Relaxed structures from a DFT study of SiH2Cl adsorbed on Si-terminated IrSi(011) (axes b < a < c) precovered with 5.1 F per nm²

They can include metastable forms and reference structures, such as a clean host or a free molecule. Learned potentials proposed many of the starting structures, and made any amorphous part.

A slab (ClF8H2Ir48Si49), relaxed in rev-vdW-DF2 with the first 48 atoms held:
108
Lattice="13.176 0 0 -5.5698 11.9409 0 0 0 22.5" pbc="T T F"
Si 6.923 2.416 6
Si -0.296 2.818 6
Si 2.237 5.401 6
Si 8.194 5.803 6
Si -2.449 8.386 6
Si 3.507 8.788 6
Si 6.04 11.371 6
Si -1.179 11.774 6
Ir 0.398 0.6 6.788
Ir 4.62 2.107 6.788
Ir 8.888 3.585 6.788
Ir -0.066 5.092 6.788
Ir 4.201 6.571 6.788
Ir 8.423 8.078 6.788
Ir -0.485 9.556 6.788
Ir 3.737 11.063 6.788
Ir 6.696 0.194 7.05
Ir 10.963 1.672 7.05
Ir 2.009 3.179 7.05
Ir 6.277 4.657 7.05
Ir -2.677 6.164 7.05
Ir 1.59 7.643 7.05
Ir 5.812 9.15 7.05
Ir -3.096 10.628 7.05
Si 2.703 0.961 7.837
Si 8.66 1.364 7.837
Si 11.193 3.947 7.837
Si 3.973 4.349 7.837
Si 6.506 6.932 7.837
Si -0.713 7.334 7.837
Si 1.82 9.917 7.837
Si 7.777 10.319 7.837
Si 12.434 0.724 8.916
Si 5.215 1.126 8.916
Si 7.747 3.709 8.916
Si 0.528 4.111 8.916
Si 3.061 6.694 8.916
Si 9.018 7.096 8.916
Si -1.625 9.68 8.916
Si 4.331 10.082 8.916
Ir 10.131 0.415 9.704
Ir 1.222 1.894 9.704
Ir 5.444 3.401 9.704
Ir 9.712 4.879 9.704
Ir 0.758 6.386 9.704
Ir 5.025 7.864 9.704
Ir -3.929 9.371 9.704
Ir 0.339 10.849 9.704
Ir 7.508 1.485 9.889
Ir -1.371 2.959 9.876
Ir 2.814 4.481 9.875
Ir 7.116 5.945 9.872
Ir -1.868 7.468 9.877
Ir 2.431 8.934 9.878
Ir 6.622 10.442 9.944
Ir -2.254 11.914 9.866
Si 3.504 2.265 10.699
Si 9.507 2.641 10.685
Si -1.178 5.251 10.698
Si 4.807 5.641 10.68
Si 7.309 8.231 10.711
Si 0.142 8.608 10.692
Si -4.55 11.605 10.69
Si 2.654 11.183 10.789
Si 0.118 2.09 11.932
Si 6.072 2.484 11.918
Si 8.609 5.101 11.922
Si 1.388 5.493 11.926
Si 3.939 8.111 11.924
Si -3.284 8.455 11.899
Si -0.749 11.05 11.902
Si 5.179 11.434 11.92
Ir 6.262 4.824 12.438
Ir 6.844 0.27 12.511
Ir 10.944 1.84 12.475
Ir 2.155 3.252 12.472
Ir -2.524 6.232 12.476
Ir 1.593 7.837 12.49
Ir -3.084 10.806 12.453
Ir 4.155 1.309 12.713
Ir 8.343 2.852 12.678
Ir -0.526 4.301 12.716
Ir 3.662 5.833 12.687
Ir 7.959 7.3 12.723
Ir -1.021 8.793 12.689
Ir 7.476 11.784 12.695
Ir 5.918 9.248 12.774
Ir 3.272 10.311 12.917
Si 9.028 0.703 13.625
Si 1.855 1.001 13.57
Si 4.35 3.616 13.565
Si 10.34 3.987 13.571
Si -0.332 6.595 13.583
Si 5.65 6.912 13.603
Si 8.278 9.575 13.562
Si 0.899 9.993 13.593
Si 5.535 9.85 15.043
F 8.575 9.563 15.149
F 9.113 0.817 15.228
F 1.749 1.126 15.169
F 4.517 3.603 15.162
F 10.235 4.116 15.168
F -0.155 6.577 15.18
F 5.609 6.801 15.212
F 0.634 10.14 15.174
H 5.714 11.312 15.277
Cl 3.494 9.485 15.52
H 6.256 9.077 16.078

A slab (ClF8H2Ir48Si49), relaxed in rev-vdW-DF2 with the first 48 atoms held:
108
Lattice="13.176 0 0 -5.5698 11.9409 0 0 0 22.5" pbc="T T F"
Si 6.923 2.416 6
Si -0.296 2.818 6
Si 2.237 5.401 6
Si 8.194 5.803 6
Si -2.449 8.386 6
Si 3.507 8.788 6
Si 6.04 11.371 6
Si -1.179 11.774 6
Ir 0.398 0.6 6.788
Ir 4.62 2.107 6.788
Ir 8.888 3.585 6.788
Ir -0.066 5.092 6.788
Ir 4.201 6.571 6.788
Ir 8.423 8.078 6.788
Ir -0.485 9.556 6.788
Ir 3.737 11.063 6.788
Ir 6.696 0.194 7.05
Ir 10.963 1.672 7.05
Ir 2.009 3.179 7.05
Ir 6.277 4.657 7.05
Ir -2.677 6.164 7.05
Ir 1.59 7.643 7.05
Ir 5.812 9.15 7.05
Ir -3.096 10.628 7.05
Si 2.703 0.961 7.837
Si 8.66 1.364 7.837
Si 11.193 3.947 7.837
Si 3.973 4.349 7.837
Si 6.506 6.932 7.837
Si -0.713 7.334 7.837
Si 1.82 9.917 7.837
Si 7.777 10.319 7.837
Si 12.434 0.724 8.916
Si 5.215 1.126 8.916
Si 7.747 3.709 8.916
Si 0.528 4.111 8.916
Si 3.061 6.694 8.916
Si 9.018 7.096 8.916
Si -1.625 9.68 8.916
Si 4.331 10.082 8.916
Ir 10.131 0.415 9.704
Ir 1.222 1.894 9.704
Ir 5.444 3.401 9.704
Ir 9.712 4.879 9.704
Ir 0.758 6.386 9.704
Ir 5.025 7.864 9.704
Ir -3.929 9.371 9.704
Ir 0.339 10.849 9.704
Ir 2.797 4.481 9.833
Ir 7.515 1.483 9.898
Ir -1.371 2.967 9.911
Ir 7.104 5.939 9.863
Ir -1.872 7.472 9.865
Ir 2.415 8.923 9.91
Ir 6.629 10.45 9.916
Ir -2.253 11.912 9.88
Si 4.779 5.614 10.63
Si 3.494 2.293 10.679
Si 9.51 2.633 10.716
Si -1.112 5.265 10.683
Si 7.323 8.22 10.674
Si 0.151 8.562 10.699
Si -4.551 11.605 10.696
Si 2.647 11.186 10.787
Si 3.782 8.054 11.839
Si 0.085 2.121 11.912
Si 6.09 2.423 11.908
Si 8.559 5.05 11.912
Si -3.353 8.448 11.892
Si -0.763 11.029 11.916
Si 5.15 11.449 11.88
Ir 6.22 4.771 12.4
Ir -2.588 6.193 12.382
Ir 6.852 0.209 12.528
Ir 10.941 1.818 12.53
Ir 2.082 3.241 12.53
Ir 5.863 9.21 12.541
Ir -3.126 10.785 12.479
Ir 1.479 7.626 12.567
Ir -1.088 8.781 12.642
Ir 4.126 1.282 12.664
Ir 8.338 2.821 12.711
Ir -0.515 4.36 12.748
Ir 3.66 5.826 12.686
Ir 7.912 7.269 12.713
Ir 7.433 11.794 12.681
Ir 3.261 10.244 13.014
Si 5.622 6.901 13.419
Si 4.361 3.546 13.539
Si 8.168 9.58 13.541
Si 1.827 1.001 13.557
Si 10.358 3.99 13.566
Si 1.528 5.322 13.622
Si 0.905 9.843 13.593
Si 9.024 0.676 13.653
Si -0.62 6.671 13.677
Si 4.964 9.566 14.643
H 3.269 9.64 14.684
F 4.538 3.562 15.138
F 1.759 1.116 15.159
F 10.253 4.132 15.162
F 1.658 5.283 15.232
F 8.235 9.544 15.156
F 0.665 9.985 15.181
F 9.167 0.707 15.261
F -0.734 6.766 15.275
Cl 5.102 7.555 15.632
H 5.423 10.429 15.757
